At the HSE06 with spin–orbit coupling level, conduction electrons in glaserite-type K3LuV2O8 shows a Seebeck coefficient at 900 K (doping 1e+18 per cm³) of -766 μV/K, a Seebeck coefficient at 900 K (doping 1e+19 per cm³) of -568 μV/K, a Seebeck coefficient at 900 K (doping 1e+20 per cm³) of -371 μV/K and a Seebeck coefficient at 900 K (doping 1e+21 per cm³) of -182 μV/K. According to r²SCAN, Ba2CaWO6 [C2/m] (at 300 K) has a median free path (heat carriers) of 1.5 nm, a median speed (heat carriers) of 1.9 km/s and a median lifetime (heat carriers) of 0.82 ps.